Simulation summary

calcium zinc silicide (Ca4Zn3Si) (No. 25)
functional: r²SCAN
average Bader volume of Ca: 16.5 Å³
average Bader volume of Zn: 34.4 Å³
average Bader volume of Si: 36.9 Å³

Dy2Ni2In (Cmmm)
functional: r²SCAN
average Bader volume of Dy: 17.3 Å³
average Bader volume of Ni: 17.9 Å³
average Bader volume of In: 29.9 Å³

manganese rhodium boride (MnRh5B2) (No. 71)
functional: r²SCAN
average Bader volume of Mn: 11.4 Å³
average Bader volume of Rh: 14.9 Å³
average Bader volume of B: 6.2 Å³

thallium mercury selenide (Tl3HgSe2) (No. 12)
functional: r2SCAN+rVV10
average Bader volume of Tl: 28.3 Å³
average Bader volume of Hg: 27.2 Å³
average Bader volume of Se: 29.7 Å³

MnSnO3 (R3c)
functional: r2SCAN+U
average Bader volume of Mn: 10.4 Å³
average Bader volume of Sn: 10.0 Å³
average Bader volume of O: 12.9 Å³

Sr2VF7 (P21/c)
functional: r2SCAN+U
average Bader volume of Sr: 15.7 Å³
average Bader volume of V: 8.0 Å³
average Bader volume of F: 13.3 Å³

V2C (P-3m1)
functional: r²SCAN
average Bader volume of V: 10.9 Å³
average Bader volume of C: 10.4 Å³

C3H10N2O3 (No. 14)
functional: r2SCAN+rVV10
average Bader volume of C: 6.3 Å³
average Bader volume of H: 3.8 Å³
average Bader volume of O: 16.7 Å³
average Bader volume of N: 13.0 Å³

LiSn3Sb(PO4)6 (R3)
functional: r²SCAN
average Bader volume of Li: 4.5 Å³
average Bader volume of Sn: 9.4 Å³
average Bader volume of Sb: 8.4 Å³
average Bader volume of P: 2.7 Å³
average Bader volume of O: 16.1 Å³

lithium calcium scandium telluride (LiCa2ScTe4) (No. 10)
functional: r2SCAN+rVV10
average Bader volume of Li: 4.2 Å³
average Bader volume of Ca: 14.5 Å³
average Bader volume of Sc: 12.2 Å³
average Bader volume of Te: 46.0 Å³

MnCu4Ga (Cmmm)
functional: r²SCAN
average Bader volume of Mn: 11.2 Å³
average Bader volume of Cu: 12.5 Å³
average Bader volume of Ga: 13.2 Å³

C16H22N8NiO10 (No. 2)
functional: r2SCAN+rVV10
average Bader volume of Ni: 8.8 Å³
average Bader volume of C: 9.7 Å³
average Bader volume of O: 16.8 Å³
average Bader volume of N: 12.3 Å³
average Bader volume of H: 3.5 Å³

La3CS2 (No. 70)
functional: r²SCAN
average Bader volume of La: 22.1 Å³
average Bader volume of C: 22.2 Å³
average Bader volume of S: 28.5 Å³

BaAg5Cd intermetallic (No. 119)
functional: r²SCAN
average Bader volume of Ba: 24.8 Å³
average Bader volume of Ag: 21.6 Å³
average Bader volume of Cd: 20.2 Å³

PdKBrF2 (No. 63)
functional: r²SCAN
average Bader volume of K: 19.3 Å³
average Bader volume of Pd: 15.7 Å³
average Bader volume of Br: 27.6 Å³
average Bader volume of F: 15.5 Å³

thallium lead indium fluoride (TlPbInF6) (No. 74)
functional: r²SCAN
average Bader volume of Tl: 33.5 Å³
average Bader volume of Pb: 21.3 Å³
average Bader volume of In: 11.3 Å³
average Bader volume of F: 16.4 Å³

Ag2LaSbSe4 (No. 74)
functional: r2SCAN+rVV10
average Bader volume of Ag: 20.2 Å³
average Bader volume of La: 21.4 Å³
average Bader volume of Sb: 22.6 Å³
average Bader volume of Se: 28.6 Å³

Sn2Se2S (No. 36)
functional: r2SCAN+rVV10
average Bader volume of Sn: 20.8 Å³
average Bader volume of Se: 28.1 Å³
average Bader volume of S: 26.5 Å³

hafnium vanadium gallium carbide (Hf4V2Ga3C3) (No. 15)
functional: r²SCAN
average Bader volume of Hf: 13.2 Å³
average Bader volume of V: 10.0 Å³
average Bader volume of Ga: 21.0 Å³
average Bader volume of C: 12.7 Å³

Y2RuGa intermetallic (No. 123)
functional: r²SCAN
average Bader volume of Y: 15.6 Å³
average Bader volume of Ru: 27.1 Å³
average Bader volume of Ga: 26.9 Å³

CrSbTe (No. 198)
functional: r²SCAN
average Bader volume of Cr: 13.3 Å³
average Bader volume of Sb: 29.5 Å³
average Bader volume of Te: 31.5 Å³

FeBO3 (No. 62)
functional: r2SCAN+U
average Bader volume of Fe: 7.6 Å³
average Bader volume of B: 1.4 Å³
average Bader volume of O: 12.5 Å³

Ca3LaZn4 intermetallic (No. 123)
functional: r²SCAN
average Bader volume of Ca: 15.5 Å³
average Bader volume of La: 25.7 Å³
average Bader volume of Zn: 31.9 Å³

pyrochlore Ti2La2O7 (No. 227)
functional: r²SCAN
average Bader volume of La: 17.5 Å³
average Bader volume of Ti: 7.0 Å³
average Bader volume of O: 13.2 Å³